{"compound": "CaScSe2", "space_group": "P4/nmm", "system": "(100) surface, 7.9 Å film", "method": "hybrid DFT (HSE06)", "calculated band gap [eV]": 0.0}
{"compound": "Ti3Nb3GeSi2", "space_group": "P-62m", "system": "(10-10) surface, 17.7 Å film", "method": "DFT (PBEsol)", "work function [eV]": 4.2}
{"compound": "orthorhombic magnesium zirconium trioxide", "space_group": "#62", "method": "rigid-ion Morse (force field)", "volume [Å³ per atom]": 12}
{"compound": "(100)-oriented tetragonal CaGa₂Al₂ surface", "space_group": "#129", "system": "6.4 Å thin film", "method": "hybrid DFT (HSE06)", "density of states within about 0.2 eV of the Fermi level [states/eV per atom]": 0.321}
{"compound": "rhombohedral Cs₄AsI", "space_group": "#166", "system": "neutral Vac_As, 24-atom supercell, referenced to the pure elements", "method": "DFT (r2SCAN)", "defect formation energy [eV]": 2.3}
{"compound": "Tl2Cu2HfSe4", "space_group": "C2/m", "system": "(010) surface, 7.7 Å film", "method": "DFT-LDA", "remark": "doubtful: it includes the strain energy of another functional's geometry", "surface energy [J/m²]": 0.5}
{"compound": "orthorhombic MgCu₂O₃", "space_group": "#59", "method": "r²SCAN+rVV10", "density of states within about 0.4 eV of the Fermi level [states/eV per atom]": 0.339}
{"compound": "(010)-oriented monoclinic LaBiO₂Se surface", "space_group": "#11", "system": "4.1 Å thin film", "method": "hybrid DFT (HSE06)", "ionization potential [eV]": 5.2}